Computed values

| compound | case | theory | remark | result |
|---|---|---|---|---|
| amorphous In-Ga-Zn oxide (In:Ga:Zn = 1:3:2) | O atom (neighbours Ga at 1.87 Å (which has 4 O), Zn at 2.02 Å (5 O), Zn at 2.04 Å (4 O)), defect-free, quenched sample 7, 1 eV broadening, energy scale calibrated to ZnO's measured peak | LAK with a full core hole on r²SCAN geometries | not checked against measurements; a learned potential made the glass | O K-edge absorption intensity at the top of peak 1 of 6 (as a cross section) 1.28 Mb; σ_peak (O K-edge, 2nd of 6 peaks) 0.69 Mb; O K-edge XANES peak cross-section (peak 3 of 6) 0.57 Mb; O K-edge NEXAFS peak height (absolute cross section, 4th of 6 peaks) 0.54 Mb; O K-edge NEXAFS peak height (absolute cross section, 5th of 6 peaks) 0.44 Mb; O K-edge NEXAFS peak height (absolute cross section, 6th of 6 peaks) 0.44 Mb |
| a-InGaZnO (In:Ga:Zn = 1:2:1) | O atom (neighbours Ga at 1.82 Å (which has 4 O), Ga at 1.86 Å (4 O), In at 2.18 Å (5 O)), pristine, quenched model 5, 1 eV broadening, energies calibrated against the measured ZnO peak | LAK with a full core hole on r²SCAN geometries | not checked against measurements; a learned potential made the glass | O K-edge absorption intensity at the top of peak 1 of 2 (as a cross section) 1.57 Mb; σ_peak (O K-edge, 2nd of 2 peaks) 0.42 Mb |